Simulation summary

Formula  Space group  System  Functional  Result
TlSn2Br6  C2/m  -  r2SCAN+rVV10  N(EF) with SOC 0.13 per eV per atom
Mg8RuPd2  Immm  99Ru Mössbauer parameters  DFT (r2SCAN)  isomeric shift of ruthenium referred to Ru metal -0.43 mm/s; Ru quadrupole interaction eQV_zz -0.38 mm/s; main component Vzz of the EFG tensor at Ru -4.85 ×10²¹ V/m²; (Vxx − Vyy)/Vzz at the Ru site 0.19